Calculated properties

According to GGA-PBEsol, a neutral Cu vacancy defect (VCu) in gillardite (H6Cu3NiO6Cl2) (simulation box of 36 atoms) (remark: doubtful: the moment doesn't fit the electron count, so bands are partly filled on this k-mesh) has a density of states within about 0.4 eV of the Fermi energy of 0.221 states/eV per atom, a spin polarisation of the electronic states near the Fermi level of 5.84 %, a net magnetic moment of the simulation cell (spin only) of 1.115 μ_B and a maximum site-projected spin moment of 0.688 μ_B.
According to HSE, a neutral Al vacancy (12-fold site) in ZrFe4Al8 in C2/m (26-atom cell) has a density of states within about 0.4 eV of the Fermi energy of 0.342 states/eV per atom, a spin polarisation of the electronic states near the Fermi level of -19.36 %, a net magnetic moment of the simulation cell (spin only) of 18.22 μ_B and a maximum site-projected spin moment of 2.630 μ_B.
At the GGA-PBEsol level, a Si dopant on a Co site (SiCo) in B2 CoFe in Pm-3m, #221 (1 out of 16) shows a density of states within about 0.4 eV of the Fermi energy of 0.904 states/eV per atom, a spin polarisation of the electronic states near the Fermi level of -61.16 %, a net magnetic moment of the simulation cell (spin only) of 67.27 μ_B and a maximum site-projected spin moment of 2.681 μ_B.
At the LDA level, ZrNbCo4 in F-43m, #216 shows a density of states within about 0.4 eV of the Fermi energy of 1.510 states/eV per atom, a spin polarisation of the electronic states near the Fermi level of -5.80 % and a maximum site-projected spin moment of 0.224 μ_B.
According to r²SCAN, a neutral vanadium vacancy defect (Va_V) in V4PS8 in F-43m, #216 (simulation box of 26 atoms) has a density of states within about 0.4 eV of the Fermi energy of 0.345 states/eV per atom, a spin polarisation of the electronic states near the Fermi level of -37.69 %, a net magnetic moment of the simulation cell (spin only) of 6.155 μ_B and a maximum site-projected spin moment of 1.189 μ_B.
At the r²SCAN level, Ta substituting for Sc (next to 4 In and 8 Sc) in Sc6InGa in P4/mmm (1 in 24) shows a density of states within about 0.4 eV of the Fermi energy of 1.286 states/eV per atom.
At the r²SCAN level, a neutral Ti vacancy defect (VTi) in TiIrSi in Pnma, #62 (simulation box of 24 atoms) (remark: doubtful: the average over energy may be far from the value at the Fermi level itself, and can even change the other way) shows a density of states within about 0.4 eV of the Fermi energy of 0.559 states/eV per atom.
According to rev-vdW-DF2, TiSn2PtSe8 in P1, #1 has a density of states within about 0.4 eV of the Fermi energy of 0.359 states/eV per atom.